hydroxylated monoclinic HfO2(-111), with 2.3 terminal OH, 2.3 bridging OH and 2.3 H2O per nm², reacted HCl (split into Cl (on Hf) and H (on O)), coverage 0.76 per nm² by r2SCAN on r2SCAN+rVV10 geometries (remark: other products may be lower) => change in the vacuum energy level from the adsorbate-free to the adsorbate-covered surface 0.10 eV